TaCoNiAl(110) surface (F-43m), 8.3 Å film; SOGGA (remark: doubtful: it includes the strain energy of another functional's geometry); γ_surf: 2.4 J/m²
Pb4SnS3Se2(010) surface (Cm), 8.4 Å film; r2SCAN; γ_surf: 0.2 J/m²
Mn3Ge(0001) surface (P6_3/mmc), 6.2 Å film; MACE-MPA-0 (machine-learned potential); γ_surf: 1.6 J/m²
Sc4RhInGa2(11-20) surface (R-3m), 4.7 Å film; MACE-MPA-0 (machine-learned potential); γ_surf: 0.9 J/m²
TiMo(100) surface (Pmmn), 11.1 Å film; EAM (force field); γ_surf: 1.7 J/m²
BeCdSe2 (Pmc21), (010) surface, 20.9 Å film; r2SCAN; γ_surf: 0.4 J/m²
LaScO3 (lanthanum scandium oxide) (P-6m2), (11-20) surface plane, 11.9 Å film; MACE-MPA-0 (machine-learned potential); γ_surf: 1.7 J/m²
IrIn2O6(001) surface (P4_2/mnm), 14.7 Å film; LDA (remark: doubtful: it includes the strain energy of another functional's geometry); γ_surf: 2.0 J/m²
MnAu3(100) surface (I4/mmm), 6.0 Å film; PBEsol; γ_surf: 1.4 J/m²
Ti2Ge(001) surface (I4/mmm), 7.1 Å film; r2SCAN; γ_surf: 1.6 J/m²
β-YF3-type ytterbium(III) fluoride(010) surface, 10.1 Å film; PBEsol; γ_surf: 0.5 J/m²
orthorhombic Ti3Sn(110) surface, 5.0 Å film; HSEsol (remark: doubtful: it includes the strain energy of another functional's geometry); γ_surf: 1.8 J/m²
YPd2Ga(001) surface (Pnma), 8.3 Å film; HISS (remark: doubtful: it includes the strain energy of another functional's geometry); γ_surf: 1.4 J/m²
IrCoGe2(110) surface (Fm-3m), 8.5 Å film; optB86b-vdW+SOC (remark: doubtful: it includes the strain energy of another functional's geometry); γ_surf: 0.8 J/m²
NaAlSe2(110) surface (I-42d), 4.7 Å film; revTPSS (remark: doubtful: it includes the strain energy of another functional's geometry); γ_surf: 0.2 J/m²
BaSrTe2 (R3m), (11-20) surface, 11.7 Å film; PBEsol+D3(BJ) (remark: doubtful: it includes the strain energy of another functional's geometry); γ_surf: 0.8 J/m²